Calculated properties

With DFT-LDA, we obtain for orthorhombic ScTi2N2 [Immm, no. 71] (remark: doubtful: it includes the strain energy of another functional's geometry) a ΔHf of -1.89 eV per atom.

With hybrid DFT (HSE06), we obtain for orthorhombic In3Al2P4As [Imm2, no. 44] a theoretical smallest direct gap of 2.024 eV.

With r2SCAN+rVV10, we obtain for a S-for-Br substitution in monoclinic HPbSeBr [C2/m, no. 12] (substituted fraction x = 1/6) a substitution energy of 2.20 eV.

Calculations on triclinic SnSiS2Se2 [P-1, no. 2] with rev-vdW-DF2 yield a mean atomic volume of 22.8 Å3/atom.

With HSE12s, we obtain for a (110) slab of orthorhombic CsO [Cmce, no. 64] (10.6 Å thin film) an ionisation energy of 2.84 eV.

With GAM, we obtain for the (100) surface of Sc5Bi [Cmmm] (6.7 Å film) a N(E) within ~0.2 eV of EF of 1.927 states/eV per atom.

Calculations on trigonal Ca2MgIn6 [P-3m1, no. 164] with hybrid DFT (HSE06) yield a theoretical Eg of 0.00 eV.

With HISS, we obtain for a neutral Sn-on-Ge antisite (site 2 of 3) in SnGe3Si10 [Cm] (28-atom cell) a theoretical largest spacing between adjacent energy levels near the Fermi level of 1.009 eV and a theoretical occupied-unoccupied gap of 1.009 eV.

With DFT (PBEsol), we obtain for a Mn-for-Si substitution in rhombohedral Ge3Si [R-3, no. 148] (substituted fraction x = 1/16) a N(E) within ~0.4 eV of EF of 0.201 states/eV per atom, a spin polarisation near the Fermi level of -4.79 %, a total spin magnetic moment of the cell of 3.554 μ_B and a maximum atom-resolved spin moment of 2.983 μ_B.

Calculations on a (001) slab of orthorhombic MnFeB3 [Cmcm, no. 63] (5.9 Å thin film) with DFT (r2SCAN) yield a mean nearest-neighbour distance of 1.885 Å, a distance between the top and bottom atomic planes of the slab of 4.552 Å and a minimum atomic pair distance r_min of 1.658 Å.

Calculations on Nb2CN [P3m1] with HISS yield a theoretical Eg of 0.00 eV.

Calculations on an In-for-Tl substitution in monoclinic Tl2TeCl2Br4 [C2/m, no. 12] (substituted fraction x = 1/8) with MS1 (remark: doubtful: it includes the strain energy of another functional's geometry) yield a substitution energy of 0.56 eV.

With DFT-LDA, we obtain for tetragonal Rh2PtAl [I-4m2, no. 119] a N(E) within ~0.4 eV of EF of 1.006 states/eV per atom.

With r2SCAN+D3(BJ), we obtain for P substituting for S (site 2 of 3) in Ga6Al2Se5S3 [P3m1] (1 in 9) a substitution energy of 1.97 eV.

Calculations on Nb4CoPtAl6 [P-3m1] with DFT (r2SCAN) yield a volumetric mass density of 7.214 g/cc, a mean nearest-neighbour distance of 2.562 Å, a length of lattice vector a of 5.155 Å, a lattice parameter c of 7.876 Å, an average distance from Co to its 6 nearest neighbors of 2.422 Å and an average distance from Pt to its 6 nearest neighbors of 2.536 Å.

Calculations on a (110) slab of tetragonal YScN2 [I41/amd, no. 141] (9.9 Å thin film) with DFT-LDA yield an E_vac − E_CBM of 2.80 eV.